DFT results

Within r2SCAN+D3(BJ), BiHg$_{7}$O$_{8}$ (space group Cm, #8) (small pair separation) (remark: doubtful) is found to have a pairwise interaction energy ΔE$_{int}$ (positive = repulsive) of -0.739 eV.